According to HSE06 hybrid DFT, O_i in a-InGaZnO4 (quench rate 3 K/ps) (at a site where it rests at charge 0 as a peroxide ion, with O bonded to In at 2.19 Å, In at 2.22 Å, Zn at 2.26 Å, and O bonded to Ga at 2.10 Å, Zn at 2.11 Å) (remark: a learned potential made the glass; not checked against measurements, and a related check on crystals missed; the RPA puts such levels lower in energy; one site in one model) has an E_CBM - E(0/2-) of 1.20 eV.